Calculated properties

formula; symmetry; functional; result
Cs2BeSnTe4; Fddd; r2SCAN+rVV10; "average Bader volume of Cs 41.7 Å³; average Bader volume of Be 3.3 Å³; average Bader volume of Sn 24.5 Å³; average Bader volume of Te 52.9 Å³"
CaNi2B2; C2/c; DFT-r2SCAN; "average Bader volume of Ca 12.3 Å³; average Bader volume of Ni 13.8 Å³; average Bader volume of B 10.3 Å³"
Pb3Cd3(BO3)4; P6_3/m; DFT-r2SCAN; "average Bader volume of Pb 25.0 Å³; average Bader volume of Cd 14.5 Å³; average Bader volume of B 1.7 Å³; average Bader volume of O 14.8 Å³"
CrNi5Pt2; Pbam; DFT-r2SCAN; "average Bader volume of Cr 9.5 Å³; average Bader volume of Ni 10.6 Å³; average Bader volume of Pt 17.2 Å³"
Y5Co3; I4/mcm; DFT-r2SCAN; "average Bader volume of Y 19.2 Å³; average Bader volume of Co 29.4 Å³"
KN5 (potassium pentazolate); Pnma; DFT-r2SCAN; "average Bader volume of K 20.5 Å³; average Bader volume of N 14.0 Å³"
CaLa3Cu2; Pmc2_1; DFT-r2SCAN; "average Bader volume of Ca 16.9 Å³; average Bader volume of La 28.8 Å³; average Bader volume of Cu 33.0 Å³"
ScPd8Te2; Immm; DFT-r2SCAN; "average Bader volume of Sc 10.0 Å³; average Bader volume of Pd 17.4 Å³; average Bader volume of Te 20.1 Å³"